First-principles data

We ran optB88-vdW on CO2 in C2 (-2% biaxial strain in the (001) plane) and found that its strain energy per atom is 6.531 meV atom⁻¹ and its average in-plane stress (σxx + σyy)/2 (tensile > 0) is -5.691 GPa.
We ran r²SCAN on NaCuHgSnSe4 in I-4, No. 82 (-2.4% biaxial strain in the (110) plane) and found that its strain energy per atom is 7.551 meV atom⁻¹ and its average in-plane stress (σxx + σyy)/2 (tensile > 0) is -1.820 GPa.
We ran PET-MAD-S 1.6 (machine-learned potential) on ordered In0.6Al0.4P0.6As0.4 in Imm2, No. 44 (+1% biaxial strain in the (001) plane) and found that its strain energy per atom is 1.434 meV atom⁻¹ and its average in-plane stress (σxx + σyy)/2 (tensile > 0) is 0.929 GPa.
We ran r²SCAN on B5PAsSb3 in R3m, No. 160 (+0.75% biaxial strain in the (10-10) plane) and found that its strain energy per atom is 1.651 meV atom⁻¹ and its average in-plane stress (σxx + σyy)/2 (tensile > 0) is 2.185 GPa.
When ordered SnSe0.5S1.5 in R-3m, No. 166 (-1.2% biaxial strain in the (0001) plane) is calculated with r²SCAN, the strain energy per atom is 2.218 meV atom⁻¹ and the average in-plane stress (σxx + σyy)/2 (tensile > 0) is -1.234 GPa.
When zinc-blende GaN (+2.4% biaxial strain in the (110) plane) is calculated with r2SCAN+D4, the strain energy per atom is 17.07 meV atom⁻¹ and the average in-plane stress (σxx + σyy)/2 (tensile > 0) is 9.829 GPa.
When ordered Sn0.5Ge0.5 in Imm2, No. 44 (+3.38% shear strain between [010] and [100]) is calculated with r²SCAN, the strain energy per atom is 2.810 meV atom⁻¹ and the shear stress is 0.921 GPa.
When Sb2Se2Te in R3m, No. 160 (-1% uniaxial strain along [0001]) is calculated with LDA, the strain energy per atom is 0.350 meV atom⁻¹ and the uniaxial normal stress (compression negative) is -0.424 GPa.